First-principles data

Compound & Symmetry & System & Theory & E_form [eV] \\
\hline
Ga8NAs7 & R3 & neutral N-on-As antisite (site 2 of 3), 32-atom cell, from the pure elements & r2SCAN meta-GGA & 0.28 \\